Simulation summary

compound; system; method; remark; exit energy of the reflected Ar [eV]; ratio of outgoing to incoming kinetic energy for scattered argon [%]; polar exit angle θf of scattered Ar, measured from the normal [degrees]; lab-frame scattering angle of reflected Ar w.r.t. its incident direction [degrees]
O-covered W(110) (14.2 O nm⁻², added to the bare surface); one impact of a neutral 15 eV Ar atom, incident along the normal, on a line that passes 1.43 Å from O 1.2 Å above the top and 1.75 Å from O 1.2 Å above the top, slab at 0 K; r²SCAN molecular dynamics; "not checked against measurements; one trajectory, not a mean"; 6.20; 41.4; 9; 171